First-principles data

With DFT-PBE, we obtain for tetragonal SnPtIrLaGe (P4/nmm, #129) a density of 11.47 g/cm³, an energy above competing phases of -26 meV/atom, a cohesive energy of 5.67 eV/atom and a states at Fermi level of 0.42 per eV per atom.
With DFT-PBE, we obtain for hexagonal Fe<sub>2</sub>Sc<sub>13</sub>Sb<sub>3</sub> (P-6, #174) a density of 4.44 g/cm³, an energy above competing phases of 47 meV/atom, a cohesive energy of 4.37 eV/atom and a states at Fermi level of 1.09 per eV per atom.